Cd4HgSe3Te2 in Cm
functional: DFT (PBE)
remark: doubtful: it includes the strain energy of another functional's geometry
enthalpy of mixing ΔH_mix from the Imm2 end members Cd4HgTe5 and Cd4HgSe5: 12.68 meV/atom